MgIrNiGa (F$\bar{4}$3m) by PET-OMat-S (machine-learned potential) → lowest optical phonon at the zone centre (negative if imaginary) 144.0 cm⁻¹
SrSnHf$_2$O$_6$ (R3) by MACE-MPA-0 (machine-learned potential) → lowest optical phonon at the zone centre (negative if imaginary) 94.24 cm⁻¹
Bi$_2$S$_2$Se (R$\bar{3}$m) by rev-vdW-DF2 → elastic constant C13 20.51 GPa, elastic constant C33 36.40 GPa, elastic constant C44 22.57 GPa, Poisson's ratio (Hill average) 0.241
MgIn$_2$SnN$_4$ (I$\bar{4}$2m) by r2SCAN → density 6.017 g/cm³, mean distance to the nearest neighbour 2.103 Å, lattice constant a 4.921 Å, lattice constant c 9.771 Å, mean distance from the Sn site to its 4 nearest neighbours 2.080 Å
Cs$_2$N$_3$I (P4/mbm), constrained to the Cs$_2$N$_3$Br lattice by PBEsol+D3(BJ) → electron effective mass 0.65 m_e
MnCu2Ga (P4/mmm) by WC (remark: not the ground state) → density of states within about 0.2 eV of the Fermi level 0.717 states/eV per atom, mean Fermi velocity 3.657 10⁵ m/s, spin polarisation near the Fermi level -40.37 %, largest spin moment on one atom 2.990 μB
Na2WBr6 (Fm-3m) by HSE06 (remark: without LO-TO splitting) → highest zone-center phonon 296 cm-1
AlB$_6$As$_7$ (R3) by PBEsol+D3 → volume 14.9 Å³/atom
ordered Cd$_{0.2}$Zn$_{0.8}$Se$_{0.2}$Te$_{0.8}$ (Imm2) by r2SCANh → volume 28.5 Å³/atom
Na$_2$ZnSnSSe$_3$ (Cm) by HSE06 → volume 25.5 Å³/atom
V$_3$CrC$_4$ (P4/mmm) by LDA (remark: doubtful: it includes the strain energy of another functional's geometry) → formation energy -0.37 eV/atom
FeCo$_{15}$Ni$_4$ (P4/mmm), at 7.5 gigapascals by vdW-DF2 → calculated band gap 0.00 eV
GaB2NAs2 (P3m1) by HISS → calculated smallest direct gap 1.385 eV
InTe-II, uniaxial strain ∥ [110]: -1% by r2SCAN → density of states within about 0.2 eV of the Fermi level 0.477 states/eV per atom, mean Fermi velocity 9.500 10⁵ m/s, energy relative to the unstrained cell 0.489 meV/atom, uniaxial stress, positive in tension -0.459 GPa
Sr$_8$NbRuO$_{12}$ (R$\bar{3}$) by PBEsol → formation energy -2.69 eV/atom
Ag7Zr6F31 (R-3), +0.5% uniaxial strain along [11-20] by GW (G0W0@r2SCAN) → calculated smallest direct gap 5.856 eV
SnAu$_2$Br$_8$ (P$\bar{1}$) by HSE06+D3(BJ) → calculated smallest direct gap 0.855 eV
Zn2HfSe4 (I-42m) by MS1 → electron effective mass 0.42 m_e
Ca₂FeMoO₆ (P4/mmm, tetragonal) by PBEsol (remark: doubtful) → formation energy -2.25 eV/atom
Rh$_3$Ni$_3$Ru$_2$Al$_8$ (P4/mmm), P4/mmm ordering, 83% unlike pairs by PET-OMat-S (machine-learned potential) → volume 13.0 Å³/atom
2H-TaSe2 (P63/mmc), -3% uniaxial strain along [11-20] by r2SCAN → density of states within about 0.2 eV of the Fermi level 0.759 states/eV per atom
GdScGa (I4/mmm) by PET-OMat-S (machine-learned potential) → volume 24.6 Å³/atom
CuAl (Pm-3m) by PBEsol (remark: without LO-TO splitting) → highest zone-center phonon 257 cm-1
BaAg$_2$GeS$_3$Se (P2$_1$), (100) in-plane biaxial strain of -1% by PET-OMat-S (machine-learned potential) → volume 25.4 Å³/atom